Calculated properties

optB88-vdW predicts that a neutral missing S atom (VS) in RbYS2 (R-3m, No. 166) (28-site supercell, all Δμ = 0 relative to the elemental phases) (remark: doubtful: it includes the strain energy of another functional's geometry) has a ΔEf of 5.58 eV.
HSE06@PBE gives the (100) facet of CdZn2Te3 (I-4m2, No. 119) (thickness t = 6.6 Å) an E_vac − E_CBM of 3.44 eV.
vdW-DF2 predicts that a sheet of HfSeTe (P3m1, No. 156) (3-layer slab) (remark: doubtful) has a work function Φ of 5.02 eV.
DFT-PBEsol predicts that the (100) surface of SnSi2 (Imma) (6.1 Å film, hydrogen-capped) has an excess energy per unit surface area vs. the bulk and free H2 molecules of 0.176 J/m^2.
DFT-r2SCAN gives a neutral O vacancy (next to 1 Ge and 2 Sn) in SnGeO4 (Cmmm) (24-atom cell, from the pure elements) (remark: doubtful: it includes the strain energy of another functional's geometry) a ΔEf of 4.33 eV.
PET-OMat-S (machine-learned potential) predicts that Cu3Ir (Pm-3m, No. 221) has a formation energy of 0.11 eV per atom.
PBE0 gives a neutral Sb antisite on the Ga site (SbGa) (site 4 of 4) in Ga4Al3Sb7 (Cm, No. 8) (42-atom simulation cell) (remark: doubtful) a calculated largest gap near EF of 1.292 eV.
DFT-PBEsol predicts that Re2WMoO12 (P4mm, No. 99) (remark: doubtful) has an average nearest-neighbor distance of 1.833 Å.
DFT-PBEsol predicts that the (110) facet of Al (thickness t = 8.5 Å) has an average nearest-neighbor distance of 2.755 Å, a z_max − z_min of the slab's atomic positions of 6.823 Å and a shortest interatomic distance d_min of 2.752 Å.
DFT-PBEsol predicts that the (10-10) facet of Zr2NbN3 (P-3m1, No. 164) (thickness t = 5.5 Å) has an average nearest-neighbor distance of 2.075 Å, a z_max − z_min of the slab's atomic positions of 4.286 Å and a shortest interatomic distance d_min of 1.949 Å.
In experiments on SiO2 (amorphous), the electron affinity is 0.9 eV (298 K). HSE06@PBE gives the (100) surface of stishovite (SiO2) (P42/mnm) (6.3 Å film) an E_vac − E_CBM of 3.62 eV.
PET-OMat-S (machine-learned potential) predicts that a neutral Sc-on-Sb antisite in half-Heusler ScPtSb (F-43m) (24-atom cell, from the pure elements) has a ΔEf of 1.35 eV.
Experiment gives the (001) surface of Au (Fm-3m) a work function of 5.47 eV (fcc, single crystal, (001) face). DFT-r2SCAN predicts that the (001) facet of Au (thickness t = 6.2 Å) has a work function Φ of 5.15 eV.
DFT-PBEsol gives TaNbC (P3m1, No. 156) a single-crystal elastic constant C33 of 484.4 GPa, a single-crystal elastic constant C44 of 107.5 GPa, a Poisson's ratio (Hill) of 0.284, a polycrystalline longitudinal sound velocity of 6.070 km s⁻¹, an aggregate shear-wave velocity VS of 3.334 km s⁻¹ and a Debye temperature from elastic constants of 462.2 K.
DFT-PBEsol gives a neutral missing O atom (VO) in rutile GeO2 (supercell of 24 atoms, under germanium-rich conditions) a ΔEf of 2.04 eV.
DFT-PBEsol predicts that a (010) film of CoB (about 11 Å thick, with Al for the outermost B) has a work function Φ of 3.13 eV.
DFT-PBE gives Cs2Ni3Se4 (Fmmm, No. 69) an a of 6.259 Å, a b-axis length of 10.67 Å and a c-axis lattice parameter of 15.36 Å.
Experiment gives bulk Si (Fd-3m) a smallest direct gap of 3.37 eV (0 K, at Gamma point). HSEsol gives the (111) facet of Si (hydrogen-terminated film, 18.8 Å thick) a calculated min. direct gap of 2.314 eV.
revTPSS gives a sheet of alpha-PtO2 (P-3m1, No. 164) (1L nanosheet) an ionization potential (IP) of 7.05 eV.
Experimentally, Ta2O5 (phase not stated) has an electron affinity of 3.3 eV. DFT-PBE gives the (010) facet of Ta2O5 (Pmmn, No. 59) (thickness t = 13.1 Å) an E_vac − E_CBM of 4.54 eV.
MACE-MPA-0 (machine-learned potential) gives Sb at the Cd position (SbCd) in Mg2CdZnTe4 (P3m1, No. 156) (substituted fraction x = 1/4) an energy of substitution of 1.87 eV.
DFT-r2SCAN predicts that ordered CaSi0.25Ge1.75 (R3m, No. 160) has a DOS within ~0.4 eV of EF of 0.201 states/eV per atom and a ΔH_mix relative to CaSi2 (R-3m) and CaGe2 (R-3m) of 3.291 meV/atom.
RPBE gives the (11-20) facet of CoCu (P-6m2, No. 187) (thickness t = 4.9 Å) (remark: doubtful: it includes the strain energy of another functional's geometry) a specific surface energy of 2.23 J/m^2.
SevenNet-l3i5 (machine-learned potential) predicts that the (11-20) surface of Li2AlGa2As (P3m1) (4.3 Å film) has a specific surface energy of 0.52 J/m^2.
SevenNet-0 (machine-learned potential) predicts that Pd3Au2CuSn6 (P-3m1) has a formation energy of -0.35 eV per atom.
DFT-PBEsol gives a sheet of WS2 an a of 3.146 Å and a vertical height h between the lowest and highest atoms of 3.134 Å.
DFT-HSE06 gives Bi2Sb2SeTe5 (P1, No. 1) a calculated largest gap near EF of 0.663 eV and a calculated energy separation between the highest filled and lowest empty states of 0.663 eV.
DFT-r2SCAN predicts that a neutral missing N atom (VN) (site 2 of 2) in ordered Sc0.5Al0.5N (Pna21, No. 33) (32-atom simulation cell) has a total magnetic moment per cell of 1 Bohr magnetons and a largest single-site spin moment (m_max) of 0.090 Bohr magnetons.
DFT-PBEsol gives AlIn3AsSb3 (R3m, No. 160) a B0 of 47 GPa.
SevenNet-l3i5 (machine-learned potential) gives the (10-10) facet of CrFeTe2 (P-3m1, No. 164) (thickness t = 6.9 Å) a specific surface energy of 0.43 J/m^2.
DFT (LDA) gives CaHfNi2C2 (P-4m2, No. 115) an a of 3.528 Å and a c-axis lattice parameter of 6.560 Å.
DFT-PBE predicts that KMg3ZnAsO3 (Amm2, No. 38) has a mean nearest-neighbour (NN) distance of magnesium for a coordination number of 2 of 1.940 Å.